First-principles data

RPBE//rev-vdW-DF2 run on Ru(acac)3 adsorbed on Al-terminated RuAl(100), acac: acetylacetonate (remark: the same calculation in rev-vdW-DF2 missed its lab check) finished: adsorption energy, with more negative values meaning stronger binding = -0.87 eV, ΔE_form (ref. Ru(s), CH4(g), H2O(g), H2(g)) = 19.10 eV
HSE06-D3//r2SCAN+rVV10 run on SiBr4 adsorbed on Si(100)-(2×1), with one OH and one H on each dimer, and every OH on the same side of the row, coverage 0.85 per nm², intact (remark: not checked against measurements) finished: Ead (negative values indicate attraction to the surface) = -0.62 eV
ωB97M-V//r2SCAN+rVV10 run on AsH3 adsorbed on hydroxylated monoclinic HfO2(-111), with 2.3 terminal OH and 2.3 bridging OH per nm², coverage 0.76 per nm², intact (remark: not checked against measurements) finished: Ead (negative values indicate attraction to the surface) = -0.73 eV
rev-vdW-DF2//r2SCAN+rVV10 run on Ti(OiPr)4 adsorbed on β-Si3N4(0001) with 6.0 OH and 6.0 NH per nm², adsorbed without dissociation, 0.67/nm² (remark: not checked against measurements; the surface is metastable, as it has a lower form) finished: Ead (negative values indicate attraction to the surface) = -1.17 eV
r2SCAN+rVV10 run on tBuNH2 adsorbed on TiN(111), with a full layer of NH in the places of the next N, adsorbed without dissociation, 1.08/nm² (remark: not checked against measurements; an idealized termination) finished: Ead (negative values indicate attraction to the surface) = -0.48 eV
rev-vdW-DF2 run on N2H4 on NH-precovered Rh(111) (7.9 NH/nm²), cell cross-section 1.01 nm^2 (remark: this method missed its lab check on clean surfaces; the layer rearranges into a higher form than its reference, and a lower one may exist) finished: adsorption energy, with more negative values meaning stronger binding = -0.54 eV, change in adsorbate binding energy from the clean surface (positive = weakened, negative = strengthened) = 1.03 eV
HSE06-D3//r2SCAN+rVV10 run on HCl on the bare 4H-SiC(11-20) surface, adsorbed without dissociation, 0.93/nm² (remark: the same calculation in r2SCAN+rVV10 missed its lab check; at best metastable, as a reacted form is lower in r2SCAN+rVV10) finished: Ead (negative values indicate attraction to the surface) = -0.57 eV
ωB97M-V//r2SCAN+rVV10 run on WF6 on dehydrated amorphous SiO2 with strained, exposed Si and 1.4 free OH/nm², adsorbed without dissociation, 0.69/nm² (remark: the same calculation in r2SCAN+rVV10 missed its lab check; one small patch, and a learned potential made the glass; the surface is metastable, as it has a lower form; at best metastable, as a reacted form is lower in r2SCAN+rVV10) finished: Ead (negative values indicate attraction to the surface) = -0.51 eV